First-principles data

compound & system & theory & remark & initial-state Zn 1s binding-energy shift (relative to its element's mean in the defect-free film) [eV] & initial-state Zn 1s binding-energy shift (relative to the same atom without the defect) [eV] \\
\hline
a-InGaZnO$_4$ (low density, 4.75 g/cc) & Zn atom (bonded to 4 O; 2.89 Å from the defect) at interstitial H (charge -1; as a hydroxyl; nearest metals Ga at 2.5 Å, Zn at 2.5 Å, Ga at 2.9 Å, Zn at 2.9 Å and Zn at 3.2 Å) & r2SCAN & not checked against measurements; a learned potential made the glass; metals trap two of the electrons, and in HSE06 such forms are almost never as stable as charge +1; includes a lasting rearrangement of the glass; without the cell's charged background, about 0.2 eV higher per unit of positive charge; with the core hole its sign may differ & -0.58 & -0.08 \\